DFT results

crystal & symmetry & case & method & Bader charge of the N atom (defect charge 0) [e] \\
\hline
cubic Al4Sb3As & P-43m & N at the Sb position (N_Sb), an ordered alloy & r2SCAN+rVV10 & -2.47 \\